- Mo substituting for Ni at the (011) twin boundary in MnP-type NiSi, substituting on the most open Ni site, one solute atom per 0.66 nm²: DFT-r2SCAN (remark: not checked against measurements) E<sub>seg</sub> vs. substitutional solute in bulk NiSi (E<sub>seg</sub> < 0: segregation favored) -0.08 eV